At the HSE06 level, RbMgAlSb2 [C2/m] shows a theoretical energy gap of 1.34 eV.
According to r2SCAN, ZrCo2B2 [P21/m, #11] has a bare intraband plasma frequency ħω_p of 3.28 eV, a minimum Drude plasma frequency over polarization directions of 2.27 eV, a first (lowest) plasmon energy of 19.96 eV, a solar absorptance at zero transmittance of 42 %, a VLT (10 nm film) of 21 % and a spectral width of the hyperbolic regime of 0.00 eV.
At the r2SCAN with spin–orbit coupling level, Fr2KGa9 [I-4m2, #119] shows a valence-band spin splitting of 5 meV and a spin splitting of the conduction band of 23 meV.
At the r2SCAN level, MoNi6Zn [Pmm2, #25] shows a density of electronic states at εF of 0.74 per eV per atom.
According to r2SCAN, PdPt5Zn2 [Pbam, #55] has an imaginary dielectric function ε2 (interband only) at 3 eV of 13 and an imaginary dielectric function ε2 (interband only) at 5 eV of 4.8.
At the r2SCAN level, NiRu2Ga3 [P4/mmm, #123] shows a mean imaginary part of the interband dielectric function from 800 to 2500 nm of 26.
At the r2SCAN+U level, Sr2HoMoO6 [P21/c, #14] shows a hole effective mass at 16° from the normal to the ab plane of 2.9 m_e, a hole effective mass along [010] of 6.6 m_e and a hole effective mass at 16 degrees from the crystallographic a direction of 8.4 m_e.
According to r2SCAN, Mn2CrGe [F-43m, #216] has an elastic constant C11 of 98.9 GPa, an elastic constant C12 of 94.1 GPa and an elastic constant C44 of 75.1 GPa.